formula & symmetry & theory & result \\
\hline
Ac$_{2}$Ti$_{3}$O$_{9}$ & P4/mmm, No. 123 & r²SCAN & mass of Si taken up in step 1 relative to initial sample mass 2.7 % \\
half-Heusler GdAuPb & - & PBE & max. atomic moment 6.95 μ_B; μ$_{0M}$ 0.00 T; abs(P(E$_{F}$)) 0.0 %; energy gain of the FM state over the most stable alternative spin configuration -5 meV per magnetic atom \\
Ba$_{2}$ScTaS$_{6}$ & P2$_{1}$/c, No. 14 & PBE & formation energy -1.7 eV per atom \\
MnIr$_{3}$Pt$_{2}$Cu$_{2}$ & P4/mmm, No. 123 & r²SCAN & max. atomic moment 3.93 μ_B; μ$_{0M}$ 0.00 T; abs(P(E$_{F}$)) 0.0 %; energy gain of the FM state over the most stable alternative spin configuration -175.8 meV per magnetic atom \\
Ba$_{2}$HfS$_{4}$ & I4/mmm, No. 139 & r²SCAN & formation energy -2.2 eV per atom \\
BaMgSiS$_{4}$ & Ama2, No. 40 & HSE06 & calculated E$_{gap}$ 4.7 eV \\
KGaSiO$_{4}$ & P6$_{3}$, No. 173 & PBE & magnetic moment 0.0 Bohr magnetons per atom \\
ZrTi$_{2}$BC$_{2}$ & Cmcm, No. 63 & r²SCAN & volume per atom 11 A^3/atom \\